Formula & Symmetry & System & Theory & Remark & Result \\
\hline
YScO₃ & Pnma & hole trapped by its own lattice distortion & r2SCAN meta-GGA & - & trapping energy 0.47 eV; level above valence band 1.83 eV; distortion energy 1.36 eV \\
sulvanite Cu3NbTe4 & P-43m & self-trapped electron & r2SCAN+rVV10 & no self-trapped carrier was found & trapping energy 0.00 eV \\
perovskite CaZrS₃ & - & hole trapped by its own lattice distortion & r2SCAN meta-GGA & no self-trapped carrier was found & trapping energy 0.00 eV \\
CaIn₂F₈ & C2/m & electron trapped by its own lattice distortion & r2SCAN meta-GGA & - & trapping energy 0.52 eV; level below conduction band 2.68 eV; distortion energy 2.16 eV; hopping barrier 0.52 eV \\